Simulation summary

Q: What does r2SCAN+SOC give for MoW8Ir3Pt3Al9 (P1) (remark: doubtful: it includes the strain energy of another functional's geometry)?
A: The ΔE_mix vs. P3 Mo3IrPtAl3 and P3 W3IrPtAl3 is 0.835 meV atom⁻¹.

Q: What does r2SCAN+SOC give for Mo7W2Ir3Pt3Al9 (P1) (remark: doubtful: it includes the strain energy of another functional's geometry)?
A: The ΔE_mix vs. P3 Mo3IrPtAl3 and P3 W3IrPtAl3 is 0.636 meV atom⁻¹.